Computed values

[r2SCAN] GaSrN [#129]: mean atomic volume = 18.7 Å³/atom
[r2SCAN+rVV10] Sn15Zn16CuSb16As16 [#1]: mean atomic volume = 27.5 Å³/atom
[r2SCAN] L21 AlMnPd2: mean atomic volume = 14.5 Å³/atom
[r2SCAN+rVV10] Cd6SiTe8 [#216]: mean atomic volume = 33.5 Å³/atom
[r2SCAN+rVV10] InScSe3 [#36]: mean atomic volume = 26.5 Å³/atom
[r2SCAN] Al9Co4Mn5 [#12], no spin: mean atomic volume = 11.8 Å³/atom
[r2SCAN+rVV10] SnCd24Hg7Se32 [#215]: mean atomic volume = 28.8 Å³/atom
[r2SCAN+rVV10] Cd5Au3Sr2 [#36]: mean atomic volume = 23.6 Å³/atom
[r2SCAN] Hf3Sc [#194], no spin: mean atomic volume = 22.5 Å³/atom
[r2SCAN] SnZrO4 [#13]: mean atomic volume = 12.2 Å³/atom
[r2SCAN] VCd7Ag16Si8O32 [#1]: mean atomic volume = 13.5 Å³/atom
[r2SCAN+rVV10] AgTmTe2 [#156]: mean atomic volume = 30.6 Å³/atom